Crystal & System & Theory & Remark & Result \\
\hline
SnO$_2$ with an amorphous structure & one H2O molecule & transition-state theory on PBE0-D3(BJ) on r2SCAN+rVV10 geometries & not checked against measurements; a learned potential made the glass; may hold only below about 10^3 Pa; for the intact gas, which may also react with the glass; may be too low, as a cell with no path isn't counted; uncertain by an order of magnitude or more; a real film may be far more permeable; in some cells the barrier is only a lower bound for its path & decadic logarithm of the gas permeability coefficient in mol/(m s Pa), dilute gas at 25 °C, median from a single cell -63.5 \\
amorphous ZrSiO4 & one triplet O2 molecule & transition-state theory on PBE0-D3(BJ) on r2SCAN+rVV10 geometries & not checked against measurements; a learned potential made the glass; the search can miss sites where the gas takes an electron or reacts; uncertain by an order of magnitude or more; a real film may be far more permeable; in some cells a lower path may be missing & log10 permeability in mol/(m s Pa) at 25 °C (dilute-gas limit, median of 5 cells) -54.3; log10 permeability in mol/(m s Pa) at 200 °C (dilute-gas limit, median of 5 cells) -40.0; log10 permeability in mol/(m s Pa) at 400 °C (dilute-gas limit, median of 5 cells) -32.7; log10 permeability in mol/(m s Pa) at 900 °C (dilute-gas limit, median of 5 cells) -25.1 \\